Computed values

Calculations on a surface N atom (bonded to 2 H, and to O of the adsorbate; accepting an H bond from N; 0.6 Å above the adsorbate-free surface's top heavy atom) beside reacted atomic O (turned into H2NO (with NH2 from the slab, on Si)) on β-Si3N4(0001) (6.0 NH2/nm², 6.0 NH/nm²) (coverage = 0.67/nm2) with HSE06 ΔSCF on r2SCAN+rVV10 geometries (remark: its lab check passed, but had no case like this; other products may be lower; less sure, as electrons probably drifted into a level that the hole pulls down) yield an E_B(N 1s) (adsorbate-free surface E_vac = 0, calibrated to one experimental line) of 404.77 eV and a N 1s BE shift from the substrate signal of 4.33 eV.